First-principles data

formula; space group; case; method; average volume per atom [A^3/atom]
Mg2HfZrN4; No. 10; +2% (001) biaxial strain; DFT (PBEsol); 12
YCuGa; No. 12; -; BEEF-vdW; 19